thermal ALD, film: Ti₅Si₃, starting surface: Ti₅Si₃(0001), mixed Si/Ti termination, pulse sequence: TiF₄, SiH₃Cl, doses: 10 Pa for 2 s then 100 Pa for 10 s, with 5 s purges by a mean-field microkinetic model on optB88-vdW//rev-vdW-DF2 (worse than guessing on published processes) (remark: this model missed its lab check; some by-products' volatility is assumed; no growth of Ti5Si3; that may be false, as this functional puts deposition too far uphill) => net Si gain per ALD cycle at a substrate temperature of 200 °C 0.025 atoms/nm², net Ti gain per ALD cycle at a substrate temperature of 200 °C 0.025 atoms/nm²
thermal ALD of TiSi2 on Si/Ti-terminated C54-TiSi2(131) (axes a < b < c) from Ti(CH3)2Cp2, then SiH4, doses: 10 Pa for 2 s then 100 Pa for 10 s, with 5 s purges by a mean-field microkinetic model on RPBE//rev-vdW-DF2 (worse than guessing on published processes) (remark: this model missed its lab check; the model has no sink for the precursor's carbon, so any that stays limits growth; saturation is unsure, as dense layers rebuild the surface; no growth of TiSi2, with solid SiC favoured; that may be false, as this functional puts deposition too far uphill) => net Si gain per ALD cycle at a substrate temperature of 400 °C 0.00 atoms/nm², net Ti gain per ALD cycle at a substrate temperature of 400 °C 0.00 atoms/nm²